{"compound": "amorphous InGaZnO_x (In/Ga/Zn molar ratio 4/1/1)", "system": "In atom (neighbours O at 2.04, 2.08, 2.15, 2.17 and 2.19 Å; nearest metal Ga at 2.99 Å; 4.38 Å from the defect) at an O vacancy holding one H (charge 0; as H on metal; the missing O was bonded to 2 In, 1 Ga and 1 Zn; nearest metals Zn at 1.9 Å, In at 1.9 Å, Zn at 2.7 Å, In at 2.7 Å and In at 3.5 Å)", "method": "LAK on r²SCAN geometries", "remark": "not checked against measurements; a learned potential made the glass; it may ionize in a larger cell; the isotropic part lacks core polarization; this form is never the stable one in HSE06", "Fermi contact term for ¹¹⁵In [MHz]": 54.9, "principal value of A(¹¹⁵In) with the smallest magnitude [MHz]": 53.5, "¹¹⁵In HFCC (intermediate-magnitude principal component) [MHz]": 53.7, "¹¹⁵In hyperfine coupling tensor principal component (largest in magnitude) [MHz]": 57.5}
{"compound": "an extra Al atom in organosilicate glass (SiCOH) with two methyl groups to three Si", "system": "charge +1, mean over cells' lowest sites", "method": "DFT-r2SCAN", "remark": "this method missed its lab check; the glass is a bond-switching model", "distance from Al to its nearest neighbor [Å]": 1.56}
{"compound": "gas-phase reaction Ru(CO)4(PEt3) → Ru(CO)3(PEt3) + CO", "method": "ωB97M(2)//PBE0-D3(BJ)", "remark": "this method missed its lab check", "bond dissociation enthalpy at 298 K [kJ mol⁻¹]": 150.0}
{"compound": "non-crystalline SiCN hydrogenated to 39 at.% H (cell formula Si₃₆N₂₂C₂₈H₅₄)", "system": "reaction Si-H + HF → Si-F + H2 of one molecule with one Si-H bond, attack at Si with 1 H, 1 N and 2 C nearest neighbors, breaking a typical 1.5 Å bond to H, itself attached to 1 Si", "method": "r²SCAN on r²SCAN+rVV10 geometries", "remark": "the same calculation in r2SCAN+rVV10 missed its lab check on reaction energies; the glass is a bond-switching model", "energy of reaction (referenced to the free gas and pristine glass, with the byproduct desorbed to the gas phase, negative when favorable) [eV]": -1.53}
{"compound": "AlCl3 adsorbed on AlN(0001), with OH on three in four of the top Al atoms and H2O on the rest", "system": "coverage 1.00 per nm², intact", "method": "HSE06-D3//r²SCAN+rVV10", "remark": "not checked against measurements; the slab has an unscreened polarization field; counts from the monomer, though the vapour can be largely dimers; the surface is metastable, as it has a lower form; a bond of the surface opens", "E_slab+ads − E_slab − E_ads,free [eV]": -3.04}
{"compound": "SiH3(NMe2) adsorbed on amorphous SiO2 with 4.1 F per nm²", "system": "associative (non-dissociative) adsorption at 0.69 nm⁻²", "method": "r²SCAN+rVV10", "remark": "not checked against measurements; one small patch, and a learned potential made the glass; the surface is metastable, as it has a lower form", "E_slab+ads − E_slab − E_ads,free [eV]": -0.54}
{"compound": "monoclinic ZrO2", "space_group": "P21/c", "system": "interstitial O next to interstitial O, charge +2, C1 symmetry, atom: the defect's O with the longer distance to its nearest O, with 1 O and 3 Zr as neighbours", "method": "DFT-r2SCAN", "highest single-atom vibrational wavenumber with all other atoms frozen [cm^-1]": 661, "Einstein wavenumber along the intermediate principal axis (all other atoms fixed) [cm^-1]": 417, "single-atom vibrational frequency in the softest direction with all other atoms frozen [cm^-1]": 241}
{"compound": "α-aluminum fluoride", "system": "N_F", "method": "r²SCAN with HSE06 band edges", "remark": "the host's gap may be too narrow", "(+/0) defect level above the top of the valence band [eV]": 2.71, "(+/0) defect level below the bottom of the conduction band [eV]": 7.80, "(0/−) defect level above the top of the valence band [eV]": 7.03, "(0/−) defect level below the bottom of the conduction band [eV]": 3.49}
{"compound": "gaseous Rh(C2H4)2Cp", "method": "ωB97M-V//PBE0-D3(BJ)", "ground-state spin multiplicity": 1}
{"compound": "pristine Cu(111)", "system": "reaction Ru(tmm)(CO)3 → Ru(tmm)(CO)2* + CO* (Ru(tmm)(CO)3 = tricarbonyl(trimethylenemethane)ruthenium) at a full inhibitor layer of ethanol (bound by EtOH → C2H5O* + ½ H2; 4.7 per nm²), less one molecule per cell,, cell footprint 1.48 nm²", "method": "rev-vdW-DF2//r²SCAN+rVV10", "remark": "not checked against measurements; the inhibitors move aside, over an unknown barrier", "reaction energy to the adsorbed products, relative to the separated reactants [eV]": -0.03}
{"compound": "amorphous In-Ga-Zn oxide (In:Ga:Zn = 1:1:2)", "system": "Zn atom (bonded to 4 O at 1.94 to 1.99 Å), defect-free, quenched sample 2", "method": "LAK on r²SCAN geometries", "remark": "such values missed their lab check; a learned potential made the glass", "nuclear quadrupole coupling constant C_Q of ⁶⁷Zn [MHz]": 10.3}
{"compound": "amorphous InGaZnO4 (cooled at 270 K/ps)", "system": "O atom (bonded to 2 In and 2 Zn; 3.94 Å from the defect) at interstitial H (charge +1; as a hydroxyl; nearest metals Zn at 2.3 Å, In at 2.6 Å, Ga at 2.6 Å, Zn at 2.7 Å and In at 3.0 Å)", "method": "HSE06 on r²SCAN geometries", "remark": "such values missed their lab check; a learned potential made the glass", "C_Q(¹⁷O) [MHz]": -1.64}
{"compound": "gaseous WSCl2", "system": "name: dichlorosulfidotungsten", "method": "r²SCAN-D4//ωB97X-D3(BJ)", "remark": "not checked against measurements; a ground state's spin is unsure", "ionization energy without geometry relaxation [eV]": 8.40, "adiabatic ionisation energy [eV]": 8.16, "vertical electron affinity [eV]": 1.84, "adiabatic electron affinity (AEA) [eV]": 1.90, "vertical photodetachment energy of the anion [eV]": 1.97}
{"compound": "nitrogen dangling bond backed by one aluminum and two gallium atoms in the vicinity of the Al₂O₃/Al₀.₂₅Ga₀.₇₅N(0001) interface", "system": "N-face Al₀.₂₅Ga₀.₇₅N(0001̄)/Al₂O₃, interface no. 2, 1.3 Å on the Al₀.₂₅Ga₀.₇₅N side", "method": "DFT-HSE06", "remark": "one site in one model", "integrated spin density in charge state -1 [μB]": 0.00, "nearest-neighbor distance of the N atom, to Al, charge state -1 [Å]": 1.809, "intrinsic atomic orbital charge, N atom, q = -1 [e]": -0.99}
{"compound": "rhombohedral germanium telluride", "system": "Bᵢ", "method": "r²SCAN+rVV10 with HSE06 band edges", "remark": "a lower state may be missing; this method missed its lab check on levels", "E_ZPL (electron capture, initial charge 0) [eV]": 0.42, "reorganisation energy λ for electron capture by a centre of charge 0 [eV]": 0.12, "average vibrational quantum for electron capture by a centre of charge 0 [meV]": 26, "Huang–Rhys factor (lower bound) for electron capture in the 0 charge state": 4.5, "classical electron capture barrier ΔE_b (initial charge 0) [eV]": 0.20, "luminescence band width at 300 K for capture of an electron by the defect with charge 0 [eV]": 0.19}
{"compound": "an isolated pair of neutral Li and Cl atoms", "system": "lowest electronic state found, head-on collision, by centre-of-mass energy", "method": "scalar-relativistic LDA", "remark": "not checked against measurements", "classical turning point at 1000 eV [Å]": 0.2294, "classical turning point at 3000 eV [Å]": 0.1199}
{"compound": "4H-silicon carbide", "system": "migration of the palladium interstitial, path: the lowest for long-range travel within one plane, charge 0", "method": "DFT-PBEsol", "remark": "a rival form or path lies close; not checked against measurements", "lowest principal value of the elastic dipole difference, saddle point minus orientation-averaged ground state (positive = expansive) [eV]": -9.4, "middle principal value of the elastic dipole difference between the transition state and the orientational average of the ground state, positive for expansion [eV]": 6.1, "max. principal value of the migration dipole tensor, transition state minus orientational average of the ground state (> 0 for expansion) [eV]": 14.1}
{"compound": "α-PbO2-type TiO2 with 1 Y for Ti and 1 F for O in 8 formula units", "system": "lowest arrangement found, stress-free, space group P1", "method": "r²SCAN+rVV10", "remark": "not checked against measurements; the α-PbO2-type cell is partly reconstructed; the α-PbO2-type cell's phonons weren't tested", "lattice constant along the shortest axis [Å]": 4.658, "second-longest lattice constant [Å]": 4.953, "lattice constant along the longest crystallographic axis [Å]": 5.554, "volume per f.u. [Å3]": 32.02, "maximum atomic displacement from ideal positions [Å]": 0.35}
{"compound": "a free-standing (11-20) film of 5 cation layers cut from hexagonal (P-3m1) La2O3", "system": "indexed on a 3.9 × 3.9 × 6.1 Å cell, bare", "method": "HSE06 on r²SCAN+rVV10 geometries", "remark": "not checked against measurements; the k-mesh can miss a band edge", "ionization energy averaged over both surfaces [eV]": 4.64, "electron affinity averaged over both surfaces [eV]": 0.87, "calculated band gap (counting any surface states) [eV]": 3.77}
{"compound": "cubic boron nitride", "system": "W_B, charge state +1, 2 unpaired electrons, free-carrier scattering neglected, defect concentration 1 × 10²⁰ cm⁻³", "method": "HSE06 (partly with r²SCAN force constants) + T-matrix and Boltzmann transport", "remark": "the same calculation in r2SCAN missed its lab check on dopants that give free carriers; the defect's scattering is probably a little low; leaves out scattering by the defect's spin or reorientation; from a small supercell, whose images affect the defect strongly", "mode-averaged phonon-defect scattering rate at ν = 3 THz [ns⁻¹]": 140, "mode-averaged phonon-defect scattering rate at ν = 4 THz [ns⁻¹]": 260, "mode-averaged phonon-defect scattering rate at ν = 6 THz [ns⁻¹]": 38, "mode-averaged phonon-defect scattering rate at ν = 8 THz [ns⁻¹]": 42, "mode-averaged phonon-defect scattering rate at ν = 12 THz [ns⁻¹]": 82, "mode-averaged phonon-defect scattering rate at ν = 16 THz [ns⁻¹]": 120}
{"compound": "Si(001)-2×1 with all other surface sites capped by H", "system": "band of the antisymmetric deformation of GeH3 bonded to Ge (4 modes per cell) at the reacting site after the step Ge2H6(g) → GeH3* + GeH3* (at neighbouring atoms of two dimers in one row (bare Ge and bare Ge)), cell covering 2.4 square nanometres", "method": "r²SCAN+rVV10", "remark": "the product may have lower forms", "intensity-weighted band centre (harmonic) [cm^-1]": 873, "vibrational wavenumber in the harmonic approximation with hydrogen exchanged for deuterium [cm^-1]": 621}
{"compound": "one H2O molecule on free-standing monolayer 1H-WS2 with two S vacancies, one in each face and as close as they can be", "method": "HSE06-D3(BJ) on r²SCAN+rVV10 geometries", "remark": "r2SCAN+rVV10 missed its lab check on the few such cases measured; one such state, which may not be the lowest", "energy relative to the free gas (dissociated and chemisorbed) [eV]": -1.38}
{"compound": "gaseous FeH2(CO)", "system": "name: carbonyldihydridoiron", "method": "B2GP-PLYP-D3(BJ)//ωB97X-D3(BJ)", "remark": "not checked against measurements; a ground state's spin is unsure; spin-contaminated; an electronic state is unsure; not a one-electron transition, so may not be a spectrum's first strong band", "vertical electron affinity [eV]": 0.68}
{"compound": "W at the (11-24)[1-100] symmetric tilt grain boundary in hcp Ru", "system": "substituting for Ru, 1.55 solute atoms per nm²", "method": "r²SCAN + Landauer transport", "remark": "this method missed its lab check on pure metals' clean boundaries; may not be converged", "ΔRA relative to the clean boundary [fΩ m²]": -0.003, "RA product [fΩ m²]": 0.740, "average reflection probability R [%]": 56.6, "conductance per area from the Landauer formula [×10¹⁵ S/m²]": 0.7646}